Computed values

Compound & Symmetry & Method & Shear modulus [GPa] & Young's modulus [GPa] \\
\hline
Li4Sr2CaGe2N6 & Cm, #8 & DFT-r2SCAN & 62 & 146 \\
SrSnNb4O12 & P-1, #2 & DFT-r2SCAN & 54 & 136 \\
KTi3N4 & R-3m, #166 & DFT-PBEsol & 119 & 294 \\
RbSc4Zr3N8 & P2/m, #10 & DFT-r2SCAN & 116 & 287 \\